Calculated properties

monoclinic ordered Cs0.5Rb0.5NH2 (Pm, #6) by r2SCAN+rVV10 → quadrupole coupling size (Rb) 1.72 MHz, highest NQR line (Rb) 0.928 MHz
orthorhombic CoMn (Imma, #74) by r2SCAN → quadrupole coupling size (Co) 29.0 MHz, highest NQR line (Co) 6.02 MHz
monoclinic Ni8Co2Ge (C2/m, #12) by r2SCAN → quadrupole coupling size (Ge) 3.54 MHz, highest NQR line (Ge) 0.590 MHz
monoclinic Mg2Ba2As2O (C2/m, #12) by r2SCAN → quadrupole coupling size (Mg) 6.75 MHz, highest NQR line (Mg) 1.90 MHz, field gradient Vzz (As) 1.55 ×10²¹ V/m², field gradient's asymmetry (As) 0.86, quadrupole coupling size (As) 11.6 MHz, highest NQR line (As) 6.50 MHz
orthorhombic Sn2ZnPt2NiLa3 (Amm2, #38) by r2SCAN → quadrupole coupling size (Zn) 5.57 MHz, highest NQR line (Zn) 1.64 MHz, field gradient Vzz (Sn) 11.5 ×10²¹ V/m², field gradient's asymmetry (Sn) 0.91
tetragonal GaNi9Zr2 (P4/mmm, #123) by r2SCAN → quadrupole coupling size (Ga) 2.07 MHz, highest NQR line (Ga) 1.04 MHz
orthorhombic CrCuSrTe3 (Cmcm, #63) by r2SCAN+rVV10 → quadrupole coupling size (Cu) 4.37 MHz, highest NQR line (Cu) 2.24 MHz, field gradient Vzz (Cr) 0.77 ×10²¹ V/m², field gradient's asymmetry (Cr) 0.17, quadrupole coupling size (Cr) 2.78 MHz, highest NQR line (Cr) 1.40 MHz
tetragonal GaRh5Sc2B2 (P4/mbm, #127) by r2SCAN → quadrupole coupling size (Ga) 22.3 MHz, highest NQR line (Ga) 11.1 MHz, field gradient Vzz (B) -0.34 ×10²¹ V/m², field gradient's asymmetry (B) 0.76, quadrupole coupling size (B) 0.335 MHz, highest NQR line (B) 0.183 MHz
tetragonal CsHBr2 (I4/mcm, #140) by r2SCAN+rVV10 → quadrupole coupling size (H) 0.034 MHz, highest NQR line (H) 0.026 MHz, field gradient Vzz (Br) 27.3 ×10²¹ V/m², field gradient's asymmetry (Br) 0.03, quadrupole coupling size (Br) 204 MHz, highest NQR line (Br) 102 MHz
monoclinic GaBiTe3 (P2_1/m, #11) by r2SCAN+rVV10 → quadrupole coupling size (Ga) 19.1 MHz, highest NQR line (Ga) 9.56 MHz
Ga2GeS4 (Cccm) by r2SCAN → quadrupole coupling size (Ga) 15.4 MHz, highest NQR line (Ga) 8.12 MHz
monoclinic CeCaNa2Br8 (P2/m, #10) by r2SCAN+rVV10 → quadrupole coupling size (Ca) 3.63 MHz, highest NQR line (Ca) 0.771 MHz
hexagonal ScLaGe3 (P6_3/mmc, #194) by r2SCAN → quadrupole coupling size (Sc) 1.92 MHz, highest NQR line (Sc) 0.410 MHz, field gradient Vzz (Ge) -3.23 ×10²¹ V/m², field gradient's asymmetry (Ge) 0.08, quadrupole coupling size (Ge) 15.3 MHz, highest NQR line (Ge) 2.55 MHz
ZrTi2Fe (P4/mmm) by r2SCAN → quadrupole coupling size (Ti) 5.34 MHz, highest NQR line (Ti) 1.14 MHz, field gradient Vzz (Fe) -0.32 ×10²¹ V/m², field gradient's asymmetry (Fe) 0.00
rhombohedral RuSrF6 (R-3m, #166) by r2SCAN → quadrupole coupling size (Ru) 278 MHz, highest NQR line (Ru) 81.6 MHz, field gradient Vzz (F) 13.2 ×10²¹ V/m², field gradient's asymmetry (F) 0.02
trigonal NpInCsF6 (P312, #149) by r2SCAN+U → quadrupole coupling size (In) 51.5 MHz, highest NQR line (In) 8.59 MHz, field gradient Vzz (F) 2.72 ×10²¹ V/m², field gradient's asymmetry (F) 0.51